Computed values

- fluorinated β-Ga2O3(010) with 11.6×10¹⁴ F/cm², reaction Ga(CO)* + CO(g) → Ga(CO)2* at a top Ga atom (originally bonded to 3 F and 2 O), A = 1.37 nm² per surface cell: rev-vdW-DF2//r2SCAN+rVV10 (remark: not checked against measurements; a state may be metastable; the surface is metastable, as it has a lower form) reaction energy of the ligand uptake step 0.32 eV
- fluorinated (-111) facet of m-HfO2 carrying 18.3 F per square nanometre, reaction Hf* + pyridine(g) → Hf(py)* (py = pyridine) at a top Hf atom (originally bonded to already come out onto the surface, 6.3 Å from its site, and has 6 F), on a reconstructed surface, cell area 1.31 nm²: HSE06-D3(BJ)//r2SCAN+rVV10 (remark: not checked against measurements; the surface has many rebuilt forms, and lower ones may exist; the surface is metastable, as it has a lower form) reaction energy of the ligand uptake step -1.75 eV
- HfF4 (100), reaction Hf* + F* + Hhfac(g) → Hf(hfac)* + HF(g) at a top Hf atom (originally bonded to 6 F), A = 1.52 nm² per surface cell: r2SCAN+rVV10 (remark: not checked against measurements) reaction energy of the ligand uptake step -0.82 eV
- CuCl2 (001), reaction Cu(py)* + pyridine(g) → Cu(py)2* (py = pyridine) at a top Cu atom (originally bonded to 4 Cl), A = 1.67 nm² per surface cell: rev-vdW-DF2//r2SCAN+rVV10 (remark: not checked against measurements; a lower magnetic state may exist; a state may be metastable; its electronic state is in doubt) reaction energy of the ligand uptake step -0.77 eV
- fluorinated rutile SnO2 (110) facet with 9.3 × 10¹⁴ F atoms/cm², reaction Sn(hfac)3* + F* + Hhfac(g) → Sn(hfac)4* + HF(g) at a top Sn atom (originally bonded to 5 O and 1 F), A = 1.29 nm² per surface cell: rev-vdW-DF2//r2SCAN+rVV10 (remark: not checked against measurements; a state may be metastable; crowded by its periodic images; sensitive to the slab's thickness; the last uptake includes an O atom's return to its site) reaction energy of the ligand uptake step 1.44 eV
- GaF3(01-12) carrying one additional GaF3 formula unit, reaction Ga(CH3)* + F* + Al(CH3)3(g) → Ga(CH3)2* + AlF(CH3)2(g) at the added Ga atom (originally bonded to 6 F), A = 2.01 nm² per surface cell: r2SCAN+rVV10 (remark: not checked against measurements; a state may be metastable) reaction energy of the ligand uptake step -0.83 eV
- Cu(111) with an adatom, reaction CuCl* + CNCH3(g) → CuCl(CNCH3)* at the added Cu atom (originally bonded to 3 Cu), 1.37 nm² cell: rev-vdW-DF2//r2SCAN+rVV10 (remark: not checked against measurements) reaction energy of the ligand uptake step -1.56 eV
- surface-fluorinated α-Al2O3(0001), 15.3 F nm⁻², reaction Al(hfac)* + F* + Hhfac(g) → Al(hfac)2* + HF(g) at a top Al atom (originally bonded to 3 O and 3 F), A = 1.37 nm² per surface cell: r2SCAN+rVV10 (remark: not checked against measurements; a state may be metastable) reaction energy of the ligand uptake step 0.23 eV